compound  system  functional  remark  estimated residual outward kinetic energy of I after escape, for a recoil energy of 3.092 eV [eV]  estimated residual outward kinetic energy of I after escape, for a recoil energy of 3.262 eV [eV]  estimated residual outward kinetic energy of I after escape, for a recoil energy of 4.291 eV [eV]
initially clean Cu(111) with 4.6 I atoms added per nm²  recoil ejection of I from the surface, I knocked outward at 0° to the surface normal, no atom higher, 3 I-Cu bonds to the substrate, 0.66 nm² supercell at 0 K  r²SCAN molecular dynamics  not checked against measurements  0.02  0.20  1.24